Calculated properties

| formula | symmetry | system | observed | method | calculated E_gap [eV] |
|---|---|---|---|---|---|
| orthorhombic BWO (Bi₂WO₆) | Aea2 | -2.25% [010] uniaxial strain | - | evGW0@r2SCAN | 3.7 |
| monoclinic antimony(III) oxide (Sb₂O₃) | P2₁/c | (010) biaxial strain, ε_∥ = -3.6%, ε_⊥ = 0 | unstrained Sb2O3 (phase not stated): band gap 4.2 eV | HSE06+D3(BJ) | 3.1 |
| B19 MoRh | Pmma | [100], [001] shear strain component = +4.5% | unstrained MoRh (phase not stated): band gap 0 eV (a metal, no gap) | r2SCAN+D3(BJ)-ATM | 0.0 |
| ZrPdAl | P63/mmc | on the lattice of ZrNiAl | - | hybrid DFT (HSE06) | 0.0 |
| trigonal VTiSiC₃ | P3m1 | [112̄0], [11̄00] shear strain component = +3.6% | - | AM05 | 0.0 |
| orpiment (As2S3) | P21/c | - | band gap 2.5 eV (monoclinic) | HISS+SOC | 3.1 |
| tetragonal HfZrMoRh | P4mm | external pressure of 6 GPa | - | r2SCAN+SOC | 0.0 |
| monoclinic NaAl₂S₃I | Cm | -1.5% equibiaxial strain in (001) | - | DD-r2SCANH | 4.6 |
| monoclinic AlB₃NAs₃ | Pm | - | - | DFT (LDA) | 0.0 |
| monoclinic InGa₄PAs₄ | Cm | - | - | DFT-PBEsol | 0.3 |
| trigonal Sn₂S₂SeTe | P3m1 | at the lattice parameters of Ti₂S₂SeTe | - | hybrid DFT (HSE06) | 0.0 |
| rhombohedral Cd₃Hg₂Te₅ | R3m | - | - | DFT (r2SCAN) | 0.3 |